Computed values

Task: estimate the DFT-r2SCAN result for a neutral O vacancy defect (Vac_O) (site 2 of 5) in orthorhombic Ba2Sr2MoRuO8 (space group #38) (28-atom cell, from the pure elements) (remark: doubtful: it includes the strain energy of another functional's geometry).
Answer: defect formation energy 5.44 eV

Q: What does revPBE give for a neutral H interstitial (H_i) in monoclinic Ga3V3N8 (space group #6) (28-atom cell, from the pure elements) (remark: doubtful: it includes the strain energy of another functional's geometry)?
A: The defect formation energy is -0.65 eV.

Task: estimate the DFT-PBEsol result for a neutral Al self-interstitial (Al_i) in hexagonal SrGaAl (space group #187) (24-atom cell, from the pure elements).
Answer: defect formation energy 0.90 eV

Task: estimate the rev-vdW-DF2 result for a neutral Te-on-Nb antisite in NbWTe4 (space group P-6m2) (24-atom cell, from the pure elements).
Answer: defect formation energy 2.89 eV

Task: estimate the DFT-PBE result for a neutral O vacancy defect (Vac_O) (site 2 of 2) in orthorhombic silicon(IV) oxide (SiO2) (space group #33) (24-atom cell, Si-rich).
Answer: defect formation energy 0.92 eV

Q: What does DFT-r2SCAN give for a neutral O vacancy defect (Va_O) (site 6 of 8) in monoclinic HfTi2VO8 (space group #6) (24-atom cell, from the pure elements)?
A: The defect formation energy is 6.10 eV.

Q: What does DFT-PBEsol give for neutral antisite Sr on the Ca sublattice (Sr_Ca) (14-fold site) in orthorhombic Sr2Ca2Sb2O (space group #44) (35-atom cell, from the pure elements)?
A: The defect formation energy is 0.27 eV.

Q: What does DFT-r2SCAN give for a neutral Cd self-interstitial (Cd_i) in orthorhombic Mg5ZnCdSe7 (space group #44) (28-atom cell, from the pure elements)?
A: The defect formation energy is 2.61 eV.

Q: What does DFT-PBEsol give for a neutral Ni-on-Th antisite (18-fold site) in Th2Ni17 (space group P63/mmc) (38-atom cell, Th-rich)?
A: The defect formation energy is 5.50 eV.

Q: What does WC give for a neutral Zr vacancy defect (Vac_Zr) (site 1 of 2) in orthorhombic HfZr3O8 (space group #38) (24-atom cell, from the pure elements) (remark: doubtful: it includes the strain energy of another functional's geometry)?
A: The defect formation energy is 16.50 eV.

Task: estimate the DFT-PBE result for a neutral Ge vacancy defect (Vac_Ge) in trigonal Pb3C2Ge (space group #156) (24-atom cell, from the pure elements).
Answer: defect formation energy -1.36 eV

Q: What does PET-OMat-S (machine-learned potential) give for neutral antisite Co on the Si sublattice (Co_Si) (next to 3 Co, 1 Ni and 6 Si) in trigonal CoNi2Si6 (space group #164) (36-atom cell, from the pure elements)?
A: The defect formation energy is 0.82 eV.